Simulation summary

Sb2ScBiSe3Te3 [Pm, no. 6] was studied in MS0 (remark: doubtful: it includes the strain energy of another functional's geometry), where its energy of mixing from Sb2Sc2Se3Te3 and Sb2Bi2Se3Te3 in the R3m structure equals -7.691 meV/atom.